Simulation summary

trigonal GaBP2 (P3m1, #156), (11-20) surface, 8.8 Å thick film
functional: WC
ionization energy: 4.94 eV

trigonal InAl2As3 (P3m1, #156)
functional: GGA-PBE
lattice constant a: 4.155 Å
lattice constant c: 10.20 Å
density: 4.287 g/cm³
mean distance to the nearest neighbour: 2.507 Å
shortest distance between two atoms: 2.469 Å

orthorhombic Pt5NiGe3Si (Amm2, #38), (0 1 0) surface, 6.9 Å thick film
functional: GGA-PBE
density of states within about 0.2 eV of the Fermi level: 0.463 states/eV per atom

orthorhombic SrSi2 (Fddd, #70)
functional: PBE+D3(BJ)
calculated band gap: 0.00 eV
experiment: SrSi2 (SrSi2 type, P4332): band gap = 0.04 eV (thermal gap from carrier density at 180-300 K, Hall carrier density)

trigonal SrMg2FeH8 (P-3m1, #164), (10-10) surface, 11.7 Å thick film
functional: GGA-PBE
remark: doubtful
surface energy: 0.48 J/m2

tetragonal Sr2ZrTiO6 (I4/m, #87), (1 0 0) surface, 11.2 Å thick film
functional: GGA-PBE
calculated smallest direct gap: 3.046 eV

trigonal ordered HfS1.5Se0.5 (P3m1, #156), P-for-S substitution (site 3 of 3), 1-in-12 replacement
functional: r2SCAN meta-GGA
remark: doubtful
net spin moment of the cell: 0.222 μB
largest spin moment on one atom: 0.047 μB

rutile GeO2 (P42/mnm, #136), (0 0 1) surface, 8.7 Å thick film
functional: GGA-PBEsol
electron affinity: 6.44 eV

S (P3221), Sb substituting for S, 1 in 27
functional: GGA-PBEsol
calculated widest gap near the Fermi level: 0.896 eV
calculated gap between filled and empty levels: 0.611 eV
experiment: undoped S (native sulfur, Fddd): band gap = 2.6 eV (approximate)

ε-InSe, P-for-Se substitution (site 2 of 2), 1-in-16 replacement
functional: DFT-LDA
remark: doubtful: the moment doesn't fit the electron count, so bands are partly filled on this k-mesh
net spin moment of the cell: 0.516 μB
largest spin moment on one atom: 0.097 μB

monoclinic MoSi3C4 (Cm, #8), neutral C on the Si site (site 5 of 6), relative to the pure elements, supercell of 32 atoms
functional: DFT-LDA
remark: doubtful: it includes the strain energy of another functional's geometry
formation energy: 4.77 eV

tetragonal BaCaZr2O6 (I-42m, #121)
functional: rigid-ion Morse (force field)
volume: 14.0 Å³/atom